Calculated properties

| formula | case | method | remark | shortest Ru-Ru bond distance [Å] | Ru-Ru bond length (max) [Å] | length of the Ru-O bond to the adsorbed species [Å] | length of the Ru-C bond to the adsorbed species [Å] |
|---|---|---|---|---|---|---|---|
| clean Ru(0001) | surface Ru atom (bonded to 9 Ru, and to O and C of the adsorbate; level with the adsorbate-free surface's top heavy atom; one of 2 alike) beside intact adsorbed RuCpEt(CO)2, areal coverage of 0.99 per square nanometer | r²SCAN+rVV10 | at best metastable, as a reacted form is lower | 2.57 | 2.76 | 2.17 | 2.25 |